Computed values

Task: estimate the a collision-limit estimate on ωB97M(2)//PBE0-D3(BJ) result for the gas-phase reaction [WOCl4]2 → 2 WOCl4 (remark: not checked against measurements).
Answer: log10 of an upper bound on the high-pressure rate constant in s⁻¹ (200 °C) 12.9

Task: estimate the RPBE on r2SCAN+rVV10 geometries result for a shorted SrVO₃(001)/KNbO₃(001)/SrVO₃(001) MFM stack (tetragonal P4mm ferroelectric, VO₂ electrode termination) (17 cation layers, KO-terminated, cubic perovskite SrVO₃ strained to match the film, abrupt interfaces, single domain) (remark: the same calculation in r2SCAN+rVV10 missed its lab check; sensitive to the k-mesh; sensitive to spin; carriers spilled into the film in r2SCAN+rVV10, so barriers and fields reflect a pinned band edge, not the interface; includes any change in the interface's bonding).
Answer: change in the electron barrier on polarization switching (pointing away from the electrode minus toward it) 0.19 eV

Task: estimate the r2SCAN-D4//ωB97X-D3(BJ) result for gaseous FeH(CO)3 (name: tricarbonylhydridoiron) (remark: not checked against measurements).
Answer: vertical ionization energy 8.53 eV, adiabatic ionization energy 8.35 eV and vertical electron affinity 1.35 eV

Task: estimate the r2SCAN meta-GGA result for an O atom (bonded to 1 In and 2 Ga; 3.16 Å from the defect) at interstitial H (charge -1; as a hydroxyl; nearest metals Zn at 2.4 Å, Zn at 2.4 Å, In at 2.5 Å, Ga at 2.6 Å and In at 2.6 Å) in a-InGaZnO₄ cooled at a rate of 270 × 10¹² K/s (remark: not checked against measurements; a learned potential made the glass; metals trap two of the electrons, and in HSE06 such forms are almost never as stable as charge +1; without the cell's charged background, about 0.2 eV higher per unit of positive charge; with the core hole its sign may differ).
Answer: initial-state O 1s binding-energy shift (relative to its element's mean in the defect-free film) 0.08 eV and initial-state O 1s binding-energy shift (relative to the same atom without the defect) -0.17 eV